DFT results

When Tl₂LiMnH₆ (space group P3̄m1, trigonal) is calculated with HSE (remark: doubtful), the theoretical energy band gap is 1.2 eV. When CsLuS₂ (space group R3̄m, rhombohedral) is calculated with HSE, the theoretical energy band gap is 3.1 eV.